First-principles data

With transition-state theory on rev-vdW-DF2//r²SCAN+rVV10, we obtain for the reaction [C4H9S]* + MoO2(acac)2 → acac* + [C4H9S]MoO2(acac) (MoO2(acac)2 = bis(acetylacetonato)dioxomolybdenum) at a full inhibitor layer of butanethiol (bound by BuSH → C4H9S* + ½ H2; 5.6 per nm²), less one molecule per cell, on clean TiN(100) (A = 1.78 nm², P = 10 Pa) (remark: not checked against measurements; a higher saddle may lie on the way; a structure isn't fully relaxed; from a constrained structure, not a true saddle; the reference layer relaxed to a lower form; with estimated vibrations) a log10 of the reactive sticking probability at 250 °C of -38.5.